Simulation summary

| Formula | Space group | System | Functional | Remark | Result |
|---|---|---|---|---|---|
| NbCoCuAl | F-43m | - | HSE06 | - | calculated E_g (direct) 1.076 eV |
| Na2CaGeCl6 | R3 | at 0.5 GPa | PBEsol | without LO-TO splitting | top zone-centre optical mode 244 cm⁻¹ |